Simulation summary

Zn2GaO2(BO3) (#55), (0 0 1) surface | DFT-r2SCAN (remark: may be polar) | surface energy 1.40 J/m2
(1 1 1) Ta3W5Mo4 surface (#12) | DFT-PBEsol | surface energy 3.65 J/m2
(1 1 6) ZrCo2GaAl4 surface (#139) | DFT-r2SCAN | surface energy 1.85 J/m2
Zr2CO (I41/amd), (101) surface | DFT-r2SCAN | surface energy 1.75 J/m2